Calculated properties

H2 adsorbed on a full inhibitor layer of trimethylamine (bound by NMe3 → C3H8N* + ½ H2; 3.3 per nm²) on clean Mo(110) (1.54 nm² of surface per supercell) was studied in r2SCAN+rVV10, where its shortest distance from the molecule's H to the surface's H equals 2.67 Å and its net Bader charge of the adsorbed molecule equals -0.03 e. Triisobutylaluminium adsorbed on a full inhibitor layer of (dimethylamino)trimethylsilane (bound by SiMe3(NMe2) + H* → SiC3H9* + C2H7N; 0.7 per nm²) on SiOCH, modeled as methylated amorphous SiO2 with 2.8 Si-CH3 and 1.4 OH per nm² (1.45 nm² of surface per supercell) was studied in r2SCAN+rVV10 (remark: one patch of a glass that a learned potential made; the slab may have a lower form), where its shortest distance from the molecule's H to the surface's H equals 2.16 Å, its height of the precursor's Al above the undisturbed layer's top heavy atom equals -0.7 Å and its net Bader charge of the adsorbed molecule equals 0.02 e. Within r2SCAN+rVV10, H2 adsorbed on a full inhibitor layer of benzenethiol (bound by PhSH → C6H5S* + ½ H2; 2.0 per nm²) on bare W(110) (1.48 nm² cell) is found to have a shortest distance from the molecule's H to the surface's H of 2.34 Å and a net Bader charge of the adsorbed molecule of -0.01 e.